Computed values

HCl-induced Ge–O bond rupture in the germanium model cluster Ge(GeH3)3–OH in aqueous media (3 additional explicit water molecules, 1 M preassociated etchant, direct pathway without adduct formation) was studied in ωB97M-V/C-PCM//B3LYP-D4 (remark: this method missed its lab check; a deeper minimum may come first, from which it would be higher), where its Δ‡G at 25 °C (greatest increase from the reactants or any preceding local minimum) equals 29.5 kJ/mol and its log10 of the per-bond transition state theory rate in s⁻¹ at 25 °C with 1 M preformed etchant complex equals 7.6. wet-etch cleavage of the Si–As linkage in SiF3–AsH2 by HF2⁻ in aqueous solution, a cluster model for arsenic-doped silicon (3 extra explicit H2O, [etchant] = 1 M, associative pathway) was studied in r2SCAN-D4/SMD//B3LYP-D4 (remark: this method missed its lab check; rough, as its top isn't a saddle), where its Δ‡G at 25 °C (greatest increase from the reactants or any preceding local minimum) equals 29.5 kJ/mol and its log10 k (Eyring, per bond, k in s⁻¹, 25 °C, 1 M etchant) equals 7.6. Within ωB97M-V/SMD//B3LYP-D4, the aqueous cleavage of the Si-O bond of SiH(SiH3)2-OH (a cluster model of silicon) by acid hydrolysis with H3O⁺ (3 extra explicit H2O, [etchant] = 1 M, associative pathway) (remark: this method missed its lab check; probably too high, as the hydronium must stay beside the bond) is found to have a Δ‡G at 25 °C (greatest increase from the reactants or any preceding local minimum) of 53.6 kJ/mol, a log10 k (Eyring, per bond, k in s⁻¹, 25 °C, 1 M etchant) of 3.4 and a base-10 logarithm of the second-order rate constant per bond in L/(mol·s) from the Eyring equation at 25 °C and infinite dilution of 3.4. Ge–O scission in Ge(OH)3-OH(aq) by HF + H3O⁺ (associative route in 1 M pre-associated etchant with 3 extra explicit solvent waters) was studied in ωB97M-V/C-PCM//B3LYP-D4 (remark: this method missed its lab check), where its Δ‡G at 25 °C (greatest increase from the reactants or any preceding local minimum) equals 34.6 kJ/mol and its log10 of the per-bond transition state theory rate in s⁻¹ at 25 °C with 1 M preformed etchant complex equals 6.7. Sc-N bond breaking by H2O in the water-solvated Sc(OH)F(H2O)-NHSc(OH)2(H2O) cluster model of ScN (hydrolysis pathway, in pure water, 3 extra water molecules treated explicitly) was studied in LC-ωPBE-D3(BJ)/SMD//B3LYP-D4 (remark: this method missed its lab check; the metal has fewer neighbors than in many solids, so may react far more easily than its film; the metal may hold too few waters; ωB97M-V's barriers on metals are below measured ones; forms with a further bridge, which can be much lower, were left out), where its Δ‡G at 25 °C (greatest increase from the reactants or any preceding local minimum) equals 56.4 kJ/mol and its lg(k/s⁻¹) per bond from Eyring theory in pure H2O at 25 °C equals 2.9. Within PBE0-D3(BJ)/SMD//B3LYP-D4, the aqueous Si(OH)3-F + H2O reaction (Si-F cleavage) (etchant at 1 mol/L, no additional explicit waters, associative path) (remark: this method missed its lab check) is found to have a Δ‡G at 25 °C (greatest increase from the reactants or any preceding local minimum) of 130.6 kJ/mol and a lg(k/s⁻¹) per bond from Eyring theory in pure H2O at 25 °C of -10.1. Within ωB97M-V/C-PCM//B3LYP-D4, the cleavage of the Sc–O bond by aqueous HF2⁻ in the Sc(OH)F(H2O)-OSc(OH)2(H2O) cluster model of Sc2O3 (with 3 more explicit water molecules and 1 mol dm⁻³ etchant, entering group attaches to the metal first, not the most favourable route found) (remark: this method missed its lab check; the metal has fewer neighbors than in many solids, so may react far more easily than its film; the metal may hold too few waters; ωB97M-V's barriers on metals are below measured ones; forms with a further bridge, which can be much lower, were left out) is found to have a Δ‡G at 25 °C (greatest increase from the reactants or any preceding local minimum) of 62.6 kJ/mol. the aqueous cleavage of the Si-O bond of Si(C6H5)(OH)2-OSiH3 (a cluster model of a low-k film or a silane's monolayer) by HF2⁻ (3 further explicit waters, etchant at 1 mol/L, associative path) was studied in ωB97M-V/SMD//B3LYP-D4 (remark: this method missed its lab check), where its Δ‡G at 25 °C (greatest increase from the reactants or any preceding local minimum) equals 44.3 kJ/mol, its log10 k (Eyring, per bond, k in s⁻¹, 25 °C, 1 M etchant) equals 5.0 and its base-10 logarithm of the second-order rate constant per bond in L/(mol·s) from the Eyring equation at 25 °C and infinite dilution equals 5.0. the aqueous cleavage of the Si-Sb bond of SiH2(OH)-SbH2 (a cluster model of antimony-doped silicon) by F⁻ with NH4⁺ (3 further explicit waters, etchant at 1 mol/L, its parts already together, associative path) was studied in ωB97M-V/SMD//B3LYP-D4 (remark: this method missed its lab check; the vibrations don't confirm a saddle), where its Δ‡G at 25 °C (greatest increase from the reactants or any preceding local minimum) equals 40.2 kJ/mol and its log10 of the per-bond transition state theory rate in s⁻¹ at 25 °C with 1 M preformed etchant complex equals 5.8. the aqueous cleavage of the Hf-O bond of Hf(OH)3-OZr(OH)3 (a cluster model of doped or mixed HfO2) by HF (1 M etchant, 3 more waters treated explicitly, bond from the metal to the incoming group forms first) was studied in PBE0-D3(BJ)/SMD//B3LYP-D4 (remark: this method missed its lab check; the metal has fewer neighbors than in many solids, so may react far more easily than its film; the metal may hold too few waters; ωB97M-V's barriers on metals are below measured ones; forms with a further bridge, which can be much lower, were left out), where its Δ‡G at 25 °C (greatest increase from the reactants or any preceding local minimum) equals 44.6 kJ/mol and its log10 k (Eyring, per bond, k in s⁻¹, 25 °C, 1 M etchant) equals 5.0. Within ωB97M-V/SMD//B3LYP-D4, the HF/H3O⁺-driven Si-O bond-breaking step of SiF2-O within the strained SiO2 model ring SiF2O(SiH2O), in water (reactants plus 3 explicit H2O, preformed etchant complex conc. 1 M, associative mechanism, alt. to lowest path found) (remark: this method missed its lab check; rough, as a constrained structure stands in for a saddle) is found to have a Δ‡G at 25 °C (greatest increase from the reactants or any preceding local minimum) of 36.2 kJ/mol. Within ωB97M-V/C-PCM//B3LYP-D4, aqueous-phase rupture of the Si-H bond of the Si model Si(SiH3)2(OH)-H by OH⁻ accompanied by N(CH3)4⁺ (associative route in 1 M pre-associated etchant with 3 extra explicit solvent waters) (remark: this method missed its lab check; rough, as its top isn't a saddle) is found to have a Δ‡G at 25 °C (greatest increase from the reactants or any preceding local minimum) of 50.4 kJ/mol and a log10 of the per-bond transition state theory rate in s⁻¹ at 25 °C with 1 M preformed etchant complex of 4.0. Within ωB97M-V/SMD//B3LYP-D4, Zr-N scission by H3PO4 at an oxidized Zr nitride surface (aqueous, cluster model Zr(OH)3-NHZr(OH)3) (1 M etchant, 3 more waters treated explicitly, bond from the metal to the incoming group forms first) (remark: this method missed its lab check; the metal has fewer neighbors than in many solids, so may react far more easily than its film; the metal may hold too few waters; ωB97M-V's barriers on metals are below measured ones; forms with a further bridge, which can be much lower, were left out) is found to have an effective activation Gibbs energy at 25 °C (maximum rise above the lowest preceding minimum, reactants and off-path minima included) of 63.0 kJ/mol. Within ωB97M-V/SMD//B3LYP-D4, the cleavage of the Ti–O bond of the titanium silicate cluster model TiF3-OSi(OH)3 by HF2⁻ in water (1 M etchant, 3 more waters treated explicitly, bond from the metal to the incoming group forms first) (remark: this method missed its lab check; the metal has fewer neighbors than in many solids, so may react far more easily than its film; the metal may hold too few waters; ωB97M-V's barriers on metals are below measured ones; forms with a further bridge, which can be much lower, were left out) is found to have a Δ‡G at 25 °C (greatest increase from the reactants or any preceding local minimum) of 36.0 kJ/mol and a log10 k (Eyring, per bond, k in s⁻¹, 25 °C, 1 M etchant) of 6.5. Si-O bond cleavage in Si(OH)3-OH by H3PO4 in aqueous solution (with 1 more explicit water and 1 M etchant, adduct-forming associative path) was studied in ωB97M-V/C-PCM//B3LYP-D4 (remark: this method missed its lab check), where its Δ‡G at 25 °C (greatest increase from the reactants or any preceding local minimum) equals 55.6 kJ/mol and its log10 k (Eyring, per bond, k in s⁻¹, 25 °C, 1 M etchant) equals 3.0. the Si-O bond-breaking step in the wet etch of Si(CH3)(OH)2-OSi(OH)3 (cluster model of an organosilicate low-k dielectric) by aqueous HF2⁻ with NH4⁺ (associative route in 1 M pre-associated etchant with 3 extra explicit solvent waters) was studied in ωB97M-V/SMD//B3LYP-D4 (remark: this method missed its lab check), where its Δ‡G at 25 °C (greatest increase from the reactants or any preceding local minimum) equals 55.7 kJ/mol and its log10 of the per-bond transition state theory rate in s⁻¹ at 25 °C with 1 M preformed etchant complex equals 3.0.